Calculated properties

Task: estimate the DD-r2SCAN result for tantalum incorporated on the hafnium sublattice next to interstitial hydrogen ($\mathrm{Ta_{Hf}}$–$\mathrm{H_{i}}$) in baddeleyite-type HfO$_2$ (in its lowest form at each charge) (remark: the pair may not be bound; not checked against measurements).
Answer: E(+2/0) - E$_{VBM}$ 4.10 eV, dε(+2/0)/dP, referenced to the VBM 7 meV/GPa and pressure dependence of the (+2/0) level depth below E$_C$, d(E$_C$ − E$_T$)/dP 0 meV/GPa

Q: What does DD-r2SCAN give for silicon incorporated on the aluminum sublattice next to silicon incorporated on the aluminum sublattice ($\mathrm{Si_{Al}}$–$\mathrm{Si_{Al}}$) in θ-Al$_2$O$_3$ (in its lowest form at each charge) (remark: the pair may not be bound; its two charges lie on unlike sites or axes; not checked against measurements)?
A: The E(+2/0) - E$_{VBM}$ is 6.64 eV, the dε(+2/0)/dP, referenced to the VBM is 4 meV/GPa and the pressure dependence of the (+2/0) level depth below E$_C$, d(E$_C$ − E$_T$)/dP is 41 meV/GPa.